DFT results

Compound	Space group	System	Method	Theoretical band-gap energy [eV]	expt.
ZrS (zirconium monosulfide)	P4/nmm, tetragonal	+2% strain applied along the [100] axis	LDA	0.0	unstrained ZrS (NaCl type, Fm-3m): band gap 0 eV (a metal, no gap)